Computed values

formula, space group, functional, work function [eV]
Ba5YO6(10-1) slab, No. 12, DFT (r2SCAN), 2.51
L10 PdZn(101) slab, -, DFT (r2SCAN), 4.73